DFT results

## α-cristobalite SiO2(101) with 4.9 single silanols per nm², reaction O-SiH(NMe2)2* + Me2NNH2 → O-SiH(NMe2)(NHNMe2)* + HNMe2 (co-reactant's ligand exchange; following O-H* + SiH(NMe2)3 → O-SiH(NMe2)2* + HNMe2; the grafted Si is bonded to one O of the surface), 1.63 nm² cell
HSE06-D3(BJ)//r2SCAN+rVV10 results
remark: r2SCAN+rVV10 missed its lab check on barriers; a higher saddle may lie on the way
transition-state energy above the adsorbed reactants: 1.35 eV
transition-state energy relative to the separated reactants: 0.28 eV
transition-state energy relative to the adsorbed products: 0.99 eV